Calculated properties

Q: What does r2SCAN meta-GGA give for CaScCu₂Pb₂ in P3̄m1, trigonal?
A: The wavenumber of the lowest-lying optical phonon at the Brillouin zone centre (negative if imaginary) is 57.93 1/cm.

Task: estimate the DFT (PBEsol) result for kesterite Ag₂ZnSiS₄.
Answer: wavenumber of the lowest-lying optical phonon at the Brillouin zone centre (negative if imaginary) 32.30 1/cm, mean high-frequency relative permittivity 6.936 and direction-averaged n(0) 2.634

Q: What does r2SCAN meta-GGA give for Sr₂Fe₂OS₂Cl₂ in I4/mmm, tetragonal?
A: The wavenumber of the lowest-lying optical phonon at the Brillouin zone centre (negative if imaginary) is 60.99 1/cm.

Q: What does r2SCAN meta-GGA give for VRu₂ in Immm, orthorhombic (in the VNi₂ lattice)?
A: The wavenumber of the lowest-lying optical phonon at the Brillouin zone centre (negative if imaginary) is 141.8 1/cm.

Q: What does DFT (PBEsol) give for ScGa4AlN6 in P3m1?
A: The wavenumber of the lowest-lying optical phonon at the Brillouin zone centre (negative if imaginary) is 66.46 1/cm, the mean high-frequency relative permittivity is 5.909, the direction-averaged n(0) is 2.431 and the birefringence n∥ − n⊥ relative to the optic axis is -0.002.

Q: What does Stillinger-Weber (force field) give for Hg₃S₂Te in P6₃mc, hexagonal?
A: The wavenumber of the lowest-lying optical phonon at the Brillouin zone centre (negative if imaginary) is 21.51 1/cm.

Task: estimate the PET-OMAD-S (machine-learned potential) result for AgCuTl2S4 in I-4 (remark: metallic, and in good metals electrons carry most of the heat; the lattice part leaves out scattering by electrons, so may be too high).
Answer: wavenumber of the lowest-lying optical phonon at the Brillouin zone centre (negative if imaginary) 46.35 1/cm, directionally averaged lattice thermal conductivity κL at 300 K 3.221 W/m-K, in-plane (⊥ c) lattice thermal conductivity at 300 K 3.222 W/m-K, c-axis κ_lat at 300 K 3.220 W/m-K and average lattice thermal conductivity of the isotopically pure crystal at 300 K 3.231 W/m-K

Task: estimate the r2SCAN meta-GGA result for HfAgZn₂ in Fm3̄m, cubic.
Answer: wavenumber of the lowest-lying optical phonon at the Brillouin zone centre (negative if imaginary) 114.0 1/cm

Task: estimate the r2SCAN+D3(BJ) result for Zr₃TiSe₂Te₆ in P2/m, monoclinic (+2% equibiaxial strain in (001), other strain components zero).
Answer: wavenumber of the lowest-lying optical phonon at the Brillouin zone centre (negative if imaginary) 35.99 1/cm

Task: estimate the DFT (PBEsol) result for Ca₄ZnO₅ in I4, tetragonal.
Answer: wavenumber of the lowest-lying optical phonon at the Brillouin zone centre (negative if imaginary) 101.8 1/cm, mean high-frequency relative permittivity 4.157, direction-averaged n(0) 2.039 and birefringence n∥ − n⊥ relative to the optic axis -0.009

Task: estimate the DFT (PBEsol) result for Hg₇STe₆ in R3̄m, rhombohedral.
Answer: wavenumber of the lowest-lying optical phonon at the Brillouin zone centre (negative if imaginary) -62.31 1/cm

Task: estimate the r2SCAN+D3(BJ) result for TiZrSSe₃ in P3m1, trigonal.
Answer: wavenumber of the lowest-lying optical phonon at the Brillouin zone centre (negative if imaginary) 21.59 1/cm

Task: estimate the SevenNet-0 (machine-learned potential) result for KAgPbF₆ in P312, trigonal.
Answer: wavenumber of the lowest-lying optical phonon at the Brillouin zone centre (negative if imaginary) 31.02 1/cm

Task: estimate the HSE06 hybrid DFT result for HfSn₂O₆ in P3̄1m, trigonal (+2.4% [0001] uniaxial strain).
Answer: wavenumber of the lowest-lying optical phonon at the Brillouin zone centre (negative if imaginary) 109.9 1/cm

Task: estimate the r2SCAN meta-GGA result for CsNaCdSnS4 in I-4.
Answer: wavenumber of the lowest-lying optical phonon at the Brillouin zone centre (negative if imaginary) 53.16 1/cm

Task: estimate the MACE-MPA-0 (machine-learned potential) result for Ti₄NiAl in I422, tetragonal.
Answer: wavenumber of the lowest-lying optical phonon at the Brillouin zone centre (negative if imaginary) -74.18 1/cm